{"compound": "Zn-Al compound Zn2Al3", "space_group": "P-3m1, trigonal", "system": "Ga on the Al site (Ga_Al) (next to 6 Al and 6 Zn), substitution level 1/21", "method": "GGA-PBEsol", "average DOS within approximately ±0.4 eV of the Fermi level [states/eV per atom]": 0.348}
{"compound": "Mg4NiZn", "space_group": "Fmmm", "system": "Au substituting for Zn, 1 in 4", "method": "GGA-PBEsol", "average DOS within approximately ±0.4 eV of the Fermi level [states/eV per atom]": 0.412}
{"compound": "Ti-W compound TiW7", "space_group": "Im-3m, cubic", "system": "neutral W vacancy (V_W) (next to 2 Ti and 6 W), 32-site supercell", "method": "r2SCAN-L", "average DOS within approximately ±0.4 eV of the Fermi level [states/eV per atom]": 0.594}
{"compound": "ordered Hf0.75Ti0.25N", "space_group": "P4/mmm, tetragonal", "method": "HSEsol", "average DOS within approximately ±0.4 eV of the Fermi level [states/eV per atom]": 0.295}
{"compound": "Hf4N5 (hafnium nitride)", "space_group": "I4/m, tetragonal", "system": "neutral N vacancy (V_N) (5-fold site), 36-site supercell", "method": "r²SCAN", "average DOS within approximately ±0.4 eV of the Fermi level [states/eV per atom]": 0.203}
{"compound": "ScHfN", "space_group": "P3m1", "system": "neutral Hf-on-Sc antisite, 27-atom cell", "method": "r2SCAN+SOC", "average DOS within approximately ±0.4 eV of the Fermi level [states/eV per atom]": 0.661}
{"compound": "Pt-Cu compound Pt7Cu5", "space_group": "Pmm2, orthorhombic", "method": "r²SCAN", "average DOS within approximately ±0.4 eV of the Fermi level [states/eV per atom]": 0.704}
{"compound": "Ti-Ni compound Ti2Ni", "space_group": "Fd-3m, cubic", "system": "Ge on the Ni site (Ge_Ni), substitution level 1/8", "method": "HSE12s", "average DOS within approximately ±0.4 eV of the Fermi level [states/eV per atom]": 0.575}
{"compound": "FeSi-type AlPd", "system": "As on the Pd site (As_Pd), substitution level 1/16", "method": "N12", "average DOS within approximately ±0.4 eV of the Fermi level [states/eV per atom]": 0.226}
{"compound": "TiNb3Mo4", "space_group": "Pmmm", "method": "vdW-DF-cx", "average DOS within approximately ±0.4 eV of the Fermi level [states/eV per atom]": 0.968}
{"compound": "Nb-Ir-Zn compound Nb5Ir4Zn", "space_group": "P4/mmm, tetragonal", "system": "vanadium on the Nb site (site 2 of 3), substitution level 1/20", "method": "r²SCAN", "average DOS within approximately ±0.4 eV of the Fermi level [states/eV per atom]": 0.781}
{"compound": "W2V2S7Se", "space_group": "P1", "system": "Sb substituting for V (site 1 of 2), 1 in 4", "method": "r2SCAN+D3(BJ)", "average DOS within approximately ±0.4 eV of the Fermi level [states/eV per atom]": 0.125, "near-EF spin polarization [%]": 10.44, "total magnetic moment per cell [μB]": 3.841, "maximum atom-resolved spin moment [μB]": 1.223}